{"compound": "OsHfP", "space_group": "P-62m", "method": "LAK", "remark": "not checked against measurements; the lattice has imaginary phonons at 295 K in one or more functionals", "ρ₀λ product along a (constant mean free path approximation) [×10⁻¹⁶ Ω m²]": 29.9, "ρλ along the c axis at constant λ [×10⁻¹⁶ Ω m²]": 8.56, "direction-averaged ρ₀λ product (constant mean free path approximation) [×10⁻¹⁶ Ω m²]": 16.3}
{"compound": "Pt2YSi2", "space_group": "I4/mmm", "method": "DFT-PBEsol", "remark": "not checked against measurements; the phonons aren't converged; the lattice has imaginary phonons at 295 K in one or more functionals", "ρ₀λ product along a (constant mean free path approximation) [×10⁻¹⁶ Ω m²]": 12.5, "ρλ along the c axis at constant λ [×10⁻¹⁶ Ω m²]": 8.99, "direction-averaged ρ₀λ product (constant mean free path approximation) [×10⁻¹⁶ Ω m²]": 11.0}
{"compound": "Sn4Ni3", "space_group": "C2/m", "method": "RPBE", "remark": "not checked against measurements", "resistivity–mean free path product ρλ, xx component along a, constant-λ approximation [×10⁻¹⁶ Ω m²]": 19.8, "ρ·λ figure of merit along b (yy, constant mean free path) [×10⁻¹⁶ Ω m²]": 10.7, "(ρλ)_zz, constant mean free path [×10⁻¹⁶ Ω m²]": 18.4, "resistivity–mean free path product ρλ, xz component, constant-λ approximation [×10⁻¹⁶ Ω m²]": 5.38, "direction-averaged ρ₀λ product (constant mean free path approximation) [×10⁻¹⁶ Ω m²]": 14.5}
{"compound": "PtYGe2", "space_group": "Immm", "system": "relaxed using the r2SCAN functional, a the shortest axis and c the longest", "method": "DFT-HSE06", "ρ₀λ product along a (constant mean free path approximation) [×10⁻¹⁶ Ω m²]": 18.5, "resistivity–mean free path product for transport along b, constant-λ approximation [×10⁻¹⁶ Ω m²]": 45.1, "ρλ along the c axis at constant λ [×10⁻¹⁶ Ω m²]": 26.7, "ρλ (constant λ, from direction-averaged σ) [×10⁻¹⁶ Ω m²]": 26.4}